{"compound": "monoclinic HfO2", "system": "Nb–C complex (Nb_Hf–C_O), ground-state configuration in each charge state", "method": "DFT (r2SCAN)", "remark": "not checked against measurements", "(-/2-) double acceptor level above the valence band [eV]": 4.27, "pressure derivative of the (-1/-2) level position above the valence-band maximum [meV/GPa]": 27, "pressure coefficient of the energy separation from the (-1/-2) level up to the CBM [meV/GPa]": -22}